With HSE06, we obtain for an As vacancy near the interface of pseudomorphic In0.5Ga0.5P on GaAs(001) (d = 2.1 Å from interface 1 into GaAs, NN: 4 Ga) (remark: one site in one model; one charge is only metastable; includes a wider rearrangement of the stack; this method missed its lab check; includes rebonding) a vertical level above valence band of GaAs (charge -1 to -2) of 1.61 eV, a relaxation energy after the vertical transition (charge -1 to -2) of 0.33 eV, a vertical level above valence band of GaAs (charge -2 to -1) of 0.60 eV, a relaxation energy after the vertical transition (charge -2 to -1) of 0.68 eV and a mass-weighted displacement ΔQ between the charge states (-1/-2) of 15.9 amu^½ Å.